1. Cr5C2 [C2/c]: r2SCAN resistivity–mean free path product along the worst axis 19.8 ×10⁻¹⁶ Ω m², transport spin polarization 16 %
2. Fe$_{2}$VY [P4/mmm]: r2SCAN resistivity–mean free path product along the worst axis 15.3 ×10⁻¹⁶ Ω m², transport spin polarization 20 %